According to r2SCAN, SrAu10Ga2 (Fmmm) has a Sr-site Vzz of 2.78 ×10²¹ V/m², an asymmetry parameter of the electric field gradient at Sr of 0.51, a magnitude of e²qQ/h at the Sr site of 20.5 MHz, a max. NQR freq. (Sr) of 3.34 MHz, a Ga-site Vzz of 2.21 ×10²¹ V/m² and an asymmetry parameter of the electric field gradient at Ga of 0.33.